First-principles data

At the r2SCAN+rVV10 level, the etch step (*O)3SnF + HF(g) → (*O)2SnF2···*OH (HF adding across the Sn-O back bond; Sn in place of the reacting Si atom) on α-cristobalite SiO2(101) surface with 4.9 single silanols/nm² (1.63 nm² surface cell) shows a Sn-F distance at the transition state (a bond that the reaction forms) of 2.15 Å, a O-H distance at the transition state (a bond that the reaction forms) of 1.26 Å, a scissile F–H bond length in the transition structure of 1.12 Å and a lower limit for the imaginary reaction-coordinate frequency of the activated complex of 486 cm^-1.